Computed values

With r2SCAN+rVV10, we obtain for a Fe_Ge center in beta-molybdenum digermanide [I4/mmm] (1 in 18) an electronic density of states near the Fermi level (within about 0.4 eV) of 0.279 states/eV per atom, a near-EF spin polarization of 2.75 %, a total magnetic moment per cell of 4.616 μ_B and a largest on-site spin moment of 3.343 μ_B.

Calculations on a Cd_Mg center in MgRhPdZn [F-43m] (1 in 8) with r2SCAN+SOC yield an electronic density of states near the Fermi level (within about 0.4 eV) of 0.287 states/eV per atom.